Simulation summary

r²SCAN+D3(BJ) gives BaSr₅Si₂O₁₀ in Fmm2, orthorhombic (remark: doubtful) a hole conductivity effective mass (directional harmonic mean) of 1.275 m₀. r2SCAN meta-GGA predicts that tin platinum oxide (SnPtO₄) in I4₁md, tetragonal has a hole conductivity effective mass (directional harmonic mean) of 2.095 m₀. r2SCAN meta-GGA predicts that K2InLiTeSe in I212121 (remark: doubtful) has a hole conductivity effective mass (directional harmonic mean) of 0.900 m₀. DFT (PBEsol) gives magnesium cadmium zinc oxide (MgCdZn₅O₇) in R3m, rhombohedral a hole conductivity effective mass (directional harmonic mean) of 0.512 m₀.